Pd4Au3Zn in P4/mmm, (110) surface | r²SCAN (remark: on the Pd2AuZn side of (110), next to Pd) | r2SCAN activation energy for dissociation of adsorbed H2S: 0.23 eV | r2SCAN saddle-point energy for H2S dissociation: -0.607 eV | DFT-r2SCAN energy of side-by-side H2S dissociation products: -1.45 eV